With PBEsol, we obtain for CrMoB2 (space group #38) a formation enthalpy of -0.5 eV/atom. Calculations on V3MoRu2 (space group P4/mmm) with SG4 yield a formation enthalpy of -0.2 eV/atom. With HSE06, we obtain for Al3AgBa (space group #107) (remark: doubtful: it includes the strain energy of another functional's geometry) a formation enthalpy of -0.3 eV/atom. Calculations on MoGdN3 (space group #63) with mBEEF (remark: doubtful: it includes the strain energy of another functional's geometry) yield a formation enthalpy of -1.0 eV/atom. Calculations on Cu2NiMn (space group #119) with r2SCAN yield a formation enthalpy of -0.1 eV/atom. With SCAN+rVV10, we obtain for Cd5SSeTe3 (space group R3m) a formation enthalpy of -0.5 eV/atom. Calculations on SnInAgTi (space group #47) with vdW-DF-cx yield a formation enthalpy of -0.2 eV/atom. Calculations on Ca4Rb3CsAs2Sb2 (space group #107) with r2SCAN+SOC yield a formation enthalpy of -1.0 eV/atom. With MS-B86bl, we obtain for Cu3C (space group #167) a formation enthalpy of 0.7 eV/atom. With rSCAN, we obtain for Al3Ga2P2As3 (space group #160) a formation enthalpy of -0.6 eV/atom. Calculations on Rh2NbHf3 (space group #123) with PET-MAD-S 1.6 (machine-learned potential) yield a formation enthalpy of -0.6 eV/atom. Calculations on Ge3S2Se (space group #15) with PBEsol yield a formation enthalpy of -0.3 eV/atom. Calculations on Sn2Al3RuSc3 (space group #189) with PBEsol yield a formation enthalpy of -0.7 eV/atom. Calculations on Zr3Se4Te2 (space group P-3m1) with BEEF-vdW yield a formation enthalpy of -1.2 eV/atom. Calculations on Li6Cl2IBr3 (space group #1) with PBEsol yield a formation enthalpy of -1.7 eV/atom. Calculations on Be5Sc (space group P6/mmm) with PBEsol yield a formation enthalpy of -0.2 eV/atom.